formula  symmetry  system  theory  result
Mo2RuCu  Cmmm  -  GAM  mean density of states in a window of roughly ±0.2 eV centred on E_F 0.708 states/eV per atom; mean carrier speed at the Fermi energy 4.297 10⁵ m/s
titanium molybdenum vanadium nitride (Ti2MoVN4)  No. 156  keeping the Cr2MoVN4 lattice  LDA  mean density of states in a window of roughly ±0.2 eV centred on E_F 0.624 states/eV per atom